Simulation summary

Task: estimate the DFT (r2SCAN) result for cesium tantalum tin phosphide (Cs3TaSnP4) (Cmm2).
Answer: average volume per atom 38.1 A^3/atom

Task: estimate the DFT (PBE) result for tantalum nitride (Ta3N4) (P21/m).
Answer: average volume per atom 10.4 A^3/atom

Task: estimate the DFT (r2SCAN) result for intermetallic LiZrRhIn (F-43m).
Answer: average volume per atom 17.0 A^3/atom

Q: What does r²SCAN+U+rVV10 give for manganese titanium bromide (MnTiBr5) (C2/m)?
A: The average volume per atom is 28.0 A^3/atom.

Q: What does DFT (r2SCAN) give for YHfN2F (Pna21)?
A: The average volume per atom is 13.8 A^3/atom.

Q: What does DFT (r2SCAN) give for V2MoO6 (C2/m)?
A: The average volume per atom is 10.3 A^3/atom.

Q: What does DFT (r2SCAN) give for cesium iridium tin antimonide (CsIr2SnSb) (I4mm)?
A: The average volume per atom is 28.6 A^3/atom.

Task: estimate the r²SCAN+U result for cesium copper iron fluoride (CsCuFeF6) (C2/m).
Answer: average volume per atom 15.6 A^3/atom